When pinacolborane adsorbed on amorphous SiO2 with 4.1×10¹⁴ OH/cm² (1.45 nm² cell) is calculated with optB88-vdW//r2SCAN+rVV10 (remark: not checked against measurements; one patch of a glass that a learned potential made; the slab has a lower form), the molecular E_ads, negative for exothermic adsorption is -1.21 eV.
When the reaction O-H* + AlMe3 → O-AlMe2* + CH4 (AlMe3 = trimethylaluminium) on amorphous Al2O3 with 7.2 OH per nm² (1.11 nm² cell) is calculated with optB88-vdW//r2SCAN+rVV10 (remark: not checked against measurements; one patch of a glass that a learned potential made; the slab has a lower form), the energy of the adsorbed products relative to the separated reactants is -3.58 eV, the reaction energy to the fully separated products, referenced to the separated reactants is -3.31 eV and the energy required to desorb the gaseous product is 0.27 eV.
When wurtzite Al0.75Sc0.25N with substitutional Ca on 6.25% of cations, charge-compensated by N vacancies on 2.08% of the N sublattice (stress-free, one quasi-random Al33Sc12Ca3N47 cell) is calculated with r2SCAN meta-GGA (remark: the same calculation in r2SCAN+rVV10 missed its lab check), the kt^2 is 23.5 %.
We ran optB88-vdW//rev-vdW-DF2 on the reaction CHCO* → CHC* + O* on Mo(110) (remark: the same calculation in rev-vdW-DF2 missed its lab check) and found that its reaction barrier measured from the adsorbed reactant is 0.73 eV.
When a Ti-for-Ga substitution in GaAs (with the pure elements as reservoirs) is calculated with HSE06 hybrid DFT (remark: a hybrid suits this metal reservoir poorly; not checked against measurements), the formation energy ΔEf with the Fermi level at the center of the bandgap is 0.35 eV, the favored charge state for the Fermi level at the gap center is 0.00 e, the charge-state +1 formation energy (EF at the VB maximum) is 0.08 eV, the charge-state 0 formation energy (EF at the VB maximum) is 0.35 eV and the charge-state -1 formation energy (EF at the VB maximum) is 1.55 eV.
We ran optB88-vdW//rev-vdW-DF2 on the reaction Sc(acac)3(g) + 3 [Al(N(CH3)2)3]2(g) → Al3Sc(s) + 3 Al(N(CH3)2)2(acac)(g) + 12 CH3NCH2(g) + 6 H2(g) (acac: acetylacetonate) (remark: this method missed its lab check, putting depositions too far uphill) and found that its electronic energy of reaction is 22.52 eV, its reaction Gibbs energy at 200 °C with all gaseous species at partial pressures of 1 bar is 7.23 eV, its reaction Gibbs energy at 300 °C with all gaseous species at partial pressures of 1 bar is 4.54 eV and its reaction Gibbs energy at 400 °C with all gaseous species at partial pressures of 1 bar is 1.83 eV.
We ran LAK on r2SCAN geometries on a Ga atom (bonded to 4 O; 3.27 Å from the defect) at interstitial H (charge +1; as a hydroxyl; nearest metals Ga at 2.5 Å, In at 2.6 Å, Zn at 2.7 Å, Ga at 2.9 Å and Ga at 3.3 Å) in amorphous mixed oxide of indium, gallium and zinc in the atomic proportions 1:3:2 (remark: such values missed their lab check; a learned potential made the glass) and found that its quadrupole interaction constant C_Q of the ⁷¹Ga nucleus is 17.4 MHz.
When F on O's site in HfZrO4 in Pc (an ordered alloy, in its lowest form at each charge) is calculated with DD-r2SCAN (remark: not checked against measurements), the relaxation volume in charge state +1 with the Fermi level at the valence band maximum is 0.4 Å³, the trace of the relaxation volume tensor for q = +1, EF at the CBM is 2.6 Å³, the strain derivative of the defect formation energy, dE_f/dε, for biaxial tension in the (001) plane, q = +1, EF at the VBM is -7 meV/% and the strain coefficient of the formation energy for uniaxial stress along [100], tension positive, charge state q = +1, EF = VBM is -24 meV/%.